Calculated properties

Within DFT-r2SCAN, Ag2AuAl (P4/nmm) is found to have a volume of 16.7 Å³ per atom.

Ta5GeSi2 (I4/mcm) was studied in DFT-r2SCAN, where its bulk modulus equals 225 GPa.